Q: What does DFT-PBEsol give for Cd4SeS3 (space group P-43m)?
A: The average volume per atom is 26 Å³/atom.

Task: estimate the r2SCAN+rVV10+SOC result for an antimony dopant on a tellurium site (site 2 of 2) in Mo2SSe2Te (space group Cm) (1-in-4 replacement) (remark: doubtful: it includes the strain energy of another functional's geometry).
Answer: substitutional energy 1.2 eV